Computed values

N absorbed interstitially below the stepped Ir(211) surface, weakest-bound of 4 N_ads per cell (5.5 nm⁻²) taken to its lowest-energy site with depth between 2.15 and 4.3 Å, the rest remaining N_ads by rev-vdW-DF2 -> vertical position of N above the clean surface's outermost atoms -2.97 Å, minimum N–Ir interatomic distance 1.91 Å, nearest-neighbor N–N distance between this atom and the rest of the layer 4.24 Å, partial charge on N from Bader analysis -0.81 e
subsurface interstitial N under the Cu(100) surface, the most weakly bound atom of an adsorbed layer of 5.1 N atoms/nm² (3 per cell), with the others left on the surface, most stable site 2.15 to 4.3 Å deep by rev-vdW-DF2 -> vertical position of N above the clean surface's outermost atoms -3.41 Å, minimum N–Cu interatomic distance 1.90 Å, nearest-neighbor N–N distance between this atom and the rest of the layer 3.91 Å, partial charge on N from Bader analysis -1.12 e
subsurface interstitial N under the Mo(100) surface, 1.3 N atoms/nm², most stable site 2.15 to 4.3 Å deep by rev-vdW-DF2 -> vertical position of N above the clean surface's outermost atoms -4.50 Å, minimum N–Mo interatomic distance 1.94 Å, partial charge on N from Bader analysis -1.44 e